First-principles data

Task: estimate the a learned potential, harmonic, on a structure that the potential relaxed and DFT didn't result for AlF3 (space group Imma).
Answer: lowest Γ-point optical phonon frequency from a machine-learned potential (negative if imaginary) -44 cm-1, ω_max(Γ) (MLIP, no LO-TO splitting) 729 cm-1, lowest phonon frequency at cell-doubling wavevectors from a machine-learning potential (negative if imaginary) -51 cm-1, frequency of the most unstable phonon mode with a machine-learned interatomic potential (negative, or 0 if all modes are stable) -54 cm-1 and maximum phonon frequency (machine-learning potential) 829 cm-1

Task: estimate the a fit to the RPA's screening (on r2SCAN's bands) result for KNa2As (space group Fm-3m).
Answer: screening parameter 1.08 Å⁻¹

Q: What does HSE06 give for triclinic NbBi3O7 (space group P-1, No. 2)?
A: The cell volume per atom is 14.9 Å^3/atom.

Task: estimate the r²SCAN result for monoclinic NbTaLa2O8 (space group Cm, No. 8).
Answer: cell volume per atom 13.7 Å^3/atom

Q: What does r2SCAN+U give for monoclinic RuTi3O8 (space group P2/m, No. 10)?
A: The formation energy is -2.76 eV atom⁻¹.

Q: What does r2SCAN, of the electrons alone, at long wavelengths give for orthorhombic HfOBr2 (space group Immm, No. 71)?
A: The double refraction is 0.249 and the index of refraction (n) is 1.975.

Task: estimate the r²SCAN result for Cu2In5O4Cl4 (space group Pmmn).
Answer: polarization contrast in reflectance at 555 nm 23 points

Task: estimate the r²SCAN result for hexagonal Zr3B4S (space group P-6m2, No. 187).
Answer: ρ(300 K) 12.0 micro-ohm cm